DFT results

r²SCAN+rVV10 run on HF-adsorbed fluorinated β-Ga₂O₃(010) (1.5 HF nm⁻², rearranged termination with terminal and bridging F), cell area 1.37 nm² (remark: a rebuilt layer, which a real surface needn't reach) finished: mean Bader charge (added F bonded to 1 Ga and 1 H) = -0.76 e, mean F-Ga bond length (added F bonded to 1 Ga and 1 H) = 2.061 Å, mean F-H bond length (added F bonded to 1 Ga and 1 H) = 0.996 Å
LAK on r²SCAN geometries run on cubic SiC (3C, F-43m) with 6.25% of the carbon atoms replaced by gallium (3.0×10²¹ cm⁻³), non-SOC calculation, ordered array of neutral impurities, host at its undoped r2SCAN lattice constants (remark: not checked against measurements; its carriers are neither clearly free nor bound) finished: supercell magnetic moment per dopant atom = 0.55 μ_B, local spin moment m_Ga = 0.13 μ_B, mag. moment on the atoms bonded to Ga = 0.08 μ_B
PBEsol + Boltzmann transport with a constant relaxation time run on Y₃Os (No. 62), structure optimized with r2SCAN, axes chosen so that b > a > c (remark: the same calculation in r2SCAN missed its lab check on Hall coefficients for a constant mean free path) finished: ordinary low-field Hall coefficient RH for B ∥ a at 295 K (negative for electrons) = -5.43 ×10⁻¹⁰ m³/C, ordinary Hall coefficient for B ∥ b and ωcτ ≪ 1 at 295 K (RH < 0 for electrons) = -9.35 ×10⁻¹⁰ m³/C, 295 K low-field ordinary Hall coefficient (B along c, electrons negative, holes positive) = -2.11 ×10⁻¹⁰ m³/C, directional mean of the ordinary Hall coefficient for ωcτ ≪ 1 at 295 K (RH < 0 for electrons) = -5.63 ×10⁻¹⁰ m³/C
PBE0-D3(BJ)//ωB97X-D3(BJ) run on gas-phase ion-pair formation e⁻ + HNsBu2 → CH3CH2CH(CH3)NHC(CH3)CH2CH3⁺ + H⁻ + e⁻, parent molecule: di-sec-butylamine (remark: not checked against measurements) finished: thermochemical threshold at 0 K = 7.71 eV
transition-state theory on r²SCAN+rVV10 run on hydroxylated m-ZrO₂(-111) slab carrying 4.5 bridging OH per nm², reaction O-[C5H13O2Si]* + MoO2Cl2 → O-MoO2Cl* + [C5H13O2Si]Cl* at a full inhibitor layer of trimethoxy(propyl)silane (bound by Si(nPr)(OMe)3 + H* → SiC5H13O2* + CH4O; 2.3 per nm²), less one molecule per cell,, 1.33 nm² surface unit cell, gas-phase pressure of 10 Pa (remark: not checked against measurements; the product can fall back, so it assumes a further step that takes 1 s; with estimated vibrations) finished: log₁₀ of the net reaction rate per surface site (s⁻¹) at 250 °C, side reactions ignored = -10.4, log₁₀ of the net reaction rate per surface site (s⁻¹) at 400 °C, side reactions ignored = -8.1, log₁₀ of the net reaction rate per surface site (s⁻¹) at 550 °C, side reactions ignored = -6.8
LAK + Boltzmann transport run on hcp-Ru(10-11) slab with one Cl atom adsorbed per supercell, cleaved so that the top layer lies 0.34 Å above the next layer, surface cell of 105 Å² (remark: the same calculation in r2SCAN missed its lab check) finished: surface diffuseness 1 − p (0 = fully specular) = 0.635, ⟨Δρ·d⟩ per surface, average over current directions, thick film = 5.71 μΩ cm nm, Δρ·d per surface, thick-film limit, I ∥ [1-210] = 5.31 μΩ cm nm, Δρ·d per surface, thick-film limit, I ∥ [10-1-2] = 6.10 μΩ cm nm, diffuse-scattering cross-section of a single defect = 11.5 Å², increase in ρt over the clean surface, normalized to 1 defect per nm² = 1.04 μΩ cm nm
RPBE//rev-vdW-DF2 run on reaction CNH2* → NH2* + C* on Si-terminated hexagonal MoSi2(10-11) (remark: not checked against measurements) finished: ΔEr (each adsorbed species calculated separately) = -0.80 eV
r²SCAN+rVV10 run on polar orthorhombic Hf₀.₅Zr₀.₅O₂ (space group 29) with cation-site Sc at 6.25% and compensating O vacancies on 1.56% of the O sublattice, (111) layer biaxially strained by +3%, one Hf₁₅Zr₁₅Sc₂O₆₃ quasirandom cell, no configurational averaging finished: average Z*_Born(Sc) = 3.92 e, average Z*_Born(Hf) = 5.21 e, average Z*_Born(Zr) = 5.30 e, average Z*_Born(O) = -2.63 e
r²SCAN+rVV10 run on clean NiAl(110) surface after uptake of 17.3 F atoms/nm², cell area 0.92 nm² (remark: a rebuilt layer, which a real surface needn't reach) finished: average Bader atomic charge before the modification, for lifted surface Al bonded to 4 of the added F = 1.51 e, mean Bader charge after the modification, lifted surface Al bonded to 4 F of the added atoms = 2.42 e, initial mean length of the Al–Ni back bonds that survive modification, for surface Al that ends up lifted and bonded to 4 added F = 2.482 Å, average length of the remaining back bonds to Ni on the modified surface, for lifted surface Al binding 4 added F = 2.432 Å
LAK on r²SCAN geometries run on a-InGaZnO (In:Ga:Zn = 2:1:1), O atom (neighbours Zn at 1.90 Å (which has 4 O), Zn at 2.01 Å (4 O), In at 2.17 Å (5 O), In at 2.25 Å (5 O); 2.56 Å from the defect) at an O vacancy holding two H (charge 0; as two H on metals; the missing O was bonded to 1 In, 1 Ga and 2 Zn; nearest metals In at 1.9 Å, Ga at 2.0 Å, Zn at 2.1 Å, Zn at 2.2 Å and Zn at 3.6 Å) (remark: such values missed their lab check; a learned potential made the glass) finished: ¹⁷O quadrupole coupling constant (C_Q) = 3.36 MHz, quadrupole asymmetry parameter η = 0.24
r²SCAN ΔSCF on r²SCAN+rVV10 geometries run on Mo(110), with half a layer of O in threefold hollows (2×1), C atom (bonded to O and 2 C, and to Mo of the surface) of intact adsorbed hexafluoroacetylacetone (enol), coverage 0.89 per nm² (remark: not checked against measurements; at best metastable, as a reacted form is lower) finished: core-level C 1s binding-energy shift (relative to C bonded to O and 2 C in gaseous Hhfac, 1.31, 1.36 and 1.52 Å from its heavy neighbours, after adding the adsorbate-free surface's work function) = -3.49 eV, initial-state part of the C 1s shift (relative to C bonded to O and 2 C in gaseous Hhfac, 1.31, 1.36 and 1.52 Å from its heavy neighbours, after adding the adsorbate-free surface's work function) = -0.87 eV, final-state (screening) part of the C 1s shift (relative to C bonded to O and 2 C in gaseous Hhfac, 1.31, 1.36 and 1.52 Å from its heavy neighbours, after adding the adsorbate-free surface's work function) = -2.62 eV
transition-state theory on rev-vdW-DF2//r²SCAN+rVV10 run on α-cristobalite SiO2(101) with 4.9 single silanols per nm², reaction O-H* + Ru(EtCp)2 → O-Ru(EtCp)* + EtCpH (Ru(EtCp)2 = bis(ethylcyclopentadienyl)ruthenium) at a full inhibitor layer of (dimethylamino)trimethylsilane (bound by SiMe3(NMe2) + H* → SiC3H9* + C2H7N; 2.5 per nm²), less one molecule per cell,, 1.63 nm² cell, gas at 10 Pa (remark: not checked against measurements; from a constrained structure, not a true saddle; the separated products may be too high; with estimated vibrations) finished: log₁₀ of the net reaction rate per surface site (s⁻¹) at 150 °C, side reactions ignored = -24.1, log₁₀ of the net reaction rate per surface site (s⁻¹) at 250 °C, side reactions ignored = -20.2, log₁₀ of the net reaction rate per surface site (s⁻¹) at 350 °C, side reactions ignored = -17.4
HSE06 ΔSCF on r²SCAN+rVV10 geometries run on hydroxylated α-Al₂O₃(0001) (15.3 bridging OH/nm²), Zr atom (bonded to 4 Br, and to 3 O of the surface) of intact adsorbed ZrBr4, at a coverage of 0.73/nm² (remark: its lab check passed, but had no case like this; its calibration, in a metal, may not carry over; less sure for a transition metal in a compound) finished: BE(Zr 3d5/2) relative to E_vac of the surface prior to adsorption (single-line experimental calibration) = 186.34 eV
optB88-vdW//r²SCAN+rVV10 run on clean TiN(100), reaction [C4H9S]* + Ru(C6H6)(chd) → [C4H9S]Ru(C6H6)* + chd (Ru(C6H6)(chd) = (benzene)(1,3-cyclohexadiene)ruthenium) at a full inhibitor layer of butanethiol (bound by BuSH → C4H9S* + ½ H2; 5.6 per nm²), less one molecule per cell,, supercell area of 1.78 nm² (remark: not checked against measurements; the reference layer relaxed to a lower form) finished: ΔEr for non-interacting reactants going to non-interacting products = 2.26 eV
harmonic transition-state theory on RPBE//rev-vdW-DF2 run on CHOH* → HCO* + H* on the Si-terminated tetragonal WSi₂(112) surface (remark: the surface itself rearranges) finished: log10 k_fwd (s⁻¹) at 200 °C = 7.2, log10 k_fwd (s⁻¹) at 300 °C = 8.4, log10 k_fwd (s⁻¹) at 400 °C = 9.1
r²SCAN+rVV10 run on Zr_Cl in free-standing monolayer β-ZrNCl (remark: a shallow level, mostly set by the cell's size; depends on the cell's size; such values missed their lab check) finished: (0/+1) thermodynamic transition level above the valence band edge = 1.85 eV, (0/+1) thermodynamic transition level below the conduction band edge = 0.34 eV, ε(+1/0) − E_vac = -5.10 eV
r²SCAN-D4/SMD//B3LYP-D4 run on aqueous reaction in which the HO₂⁻ anion oxidizes the silicon–germanium bond of the SiGe model cluster Si(GeH₃)₂(OH)-GeH₃, microsolvated by 3 additional H2O, c(etchant) = 1 mol/L, oxidation in multiple steps (remark: this method missed its lab check; the change with temperature is unreliable; ωB97M-V's barriers for Ge and SiGe are far above those from measured etch rates) finished: log10 of the per-bond transition state theory rate in s⁻¹ at 80 °C in 1 M etchant = 6.4
r²SCAN + Boltzmann transport with a constant mean free path run on MgZn2-type Na₂Ba, relaxed using the r2SCAN functional (remark: this method missed its lab check; a lower, magnetic state may exist; the bands' parts of the mean Hall coefficient nearly cancel, so unequal scattering could change even its sign) finished: ordinary low-field Hall coefficient RH for B ∥ a at 295 K (negative for electrons) = -12.6 ×10⁻¹⁰ m³/C, 295 K low-field ordinary Hall coefficient (B along c, electrons negative, holes positive) = -9.91 ×10⁻¹⁰ m³/C, directional mean of the ordinary Hall coefficient for ωcτ ≪ 1 at 295 K (RH < 0 for electrons) = -11.7 ×10⁻¹⁰ m³/C
CCSD(T)//ωB97X-D3(BJ) run on gas-phase dissociative electron attachment e⁻ + GaMe2Et → GaMe2 + C2H5⁻ (remark: not checked against measurements) finished: thermochemical threshold at 0 K = 3.30 eV
LAK ΔSCF on r²SCAN geometries run on a-InGaZnO₄ model prepared by cooling at 270 K/ps, In atom (with a share of the trapped electrons; neighbours O at 2.11, 2.14 and 2.37 Å; nearest metal In at 3.08 Å; 1.81 Å from the defect) at an O vacancy (charge 0; the missing O was bonded to 2 In and 1 Ga; nearest metals In at 1.7 Å, In at 1.8 Å, Ga at 2.4 Å, Ga at 3.5 Å and In at 3.7 Å) (remark: not checked against measurements; a learned potential made the glass; includes a lasting rearrangement of the glass) finished: In 3d binding energy relative to the average for indium in the defect-free film = -0.11 eV
HSE06 on r²SCAN geometries run on amorphous In-Zn oxide (In:Zn = 1:1), O atom (bonded to 4 Zn; 3.96 Å from the defect) at interstitial H (charge -1; as a hydroxyl; nearest metals Zn at 2.4 Å, Zn at 2.6 Å, Zn at 2.7 Å, Zn at 2.7 Å and Zn at 2.9 Å) (remark: such values missed their lab check; a learned potential made the glass; it may ionize in a larger cell; metals trap two of the electrons, and in HSE06 such forms are almost never as stable as charge +1; includes a lasting rearrangement of the glass) finished: ¹⁷O quadrupole coupling constant (C_Q) = 0.71 MHz
r2SCAN meta-GGA run on a-InGaZnO (In:Ga:Zn = 4:1:1), O atom (bonded to 2 In, 1 Ga and 1 Zn at 1.95 to 2.15 Å), sample 4, generated by quenching, no defect introduced (remark: such values missed their lab check; a learned potential made the glass) finished: ¹⁷O quadrupole coupling constant (C_Q) = 2.22 MHz, quadrupole asymmetry parameter η = 0.19
r²SCAN-D4//ωB97X-D3(BJ) run on the gas-phase dissociative electron attachment e⁻ + InH2(NEt2) → InH(NEt2) + H⁻ (remark: not checked against measurements) finished: thermochemical threshold at 0 K = 2.21 eV
r²SCAN+rVV10 run on +3.0% biaxially strained clean GaN(10-10), neutral Al atom on Ga's site, surface supercell of 1.40 nm² (remark: this method missed its lab check) finished: ΔE_seg from layer 6 to the surface layer, negative when the atom prefers the surface layer = 0.33 eV, segregation energy from the sixth atomic layer to the second atomic layer, negative if favourable = -0.11 eV, segregation energy from the sixth atomic layer to the third atomic layer, negative if favourable = 0.07 eV, energy change on moving the atom from the sixth to the fourth layer = 0.00 eV